Computed values

- K2Cr2PuS6 [C2/m]: DFT-r2SCAN energy above hull 10 meV/atom, cohesive energy 4.14 eV/atom, density 3.92 g/cm³, formation energy with spin-orbit coupling -1.451 eV/atom
- Cd2ZnSe2S [Cmc21]: r2SCAN+rVV10 gap slope with pressure 47.2 meV/GPa, calculated gap slope with log volume -2.91 eV, calculated least direct gap slope with log volume -2.91 eV, hydrostatic bulk modulus 61.6 GPa
- Nb4VB6 [Cmmm]: DFT-r2SCAN site moments (V) 0.08 μB
- K3Cu2MgF9 [P4/mmm]: DFT-r2SCAN bulk over shear modulus 2.10, longitudinal sound speed 6.04 km/s, transverse sound speed 3.25 km/s, mean sound speed 3.63 km/s, Debye temperature 462 K, minimum lattice thermal conductivity 1.3 W/(m K)
- C6H16Cl4N4Pt [P21/c]: r2SCAN+rVV10 electron density of states mass 7.4 m_e, effective density of conduction states at 300 K 5.1e+20 per cm³, distance to the next conduction band 0.00 eV, hole mass 5.7 m_e, hole density of states mass 4.7 m_e, effective density of valence states at 300 K 2.5e+20 per cm³
- Cd2SiO4 [Fddd]: DFT-r2SCAN electron density of states mass 0.32 m_e, effective density of conduction states at 300 K 4.5e+18 per cm³, distance to the next conduction band 3.57 eV, hole mass 3.5 m_e, hole density of states mass 4.7 m_e, effective density of valence states at 300 K 2.5e+20 per cm³
- CoOF3 [C2/m]: r2SCAN+U+rVV10 bulk modulus 46 GPa
- CuNiMnS4 [Imma]: DFT-r2SCAN states at the Fermi level per eV per atom of its element (Cu 3d) 0.19, states at the Fermi level per eV per atom of its element (Ni 3d) 0.39, states at the Fermi level per eV per atom of its element (Mn 3d) 0.30, states at the Fermi level per eV per atom of its element (S 3p) 0.29